With r2SCAN meta-GGA, we obtain for LaNi2RuB2 in Cmmm an enthalpy of formation of -0.45 eV/atom.

Calculations on La3Po4 in I-43d with r2SCAN meta-GGA yield a net magnetic moment μ of 0.00 μ_B/atom.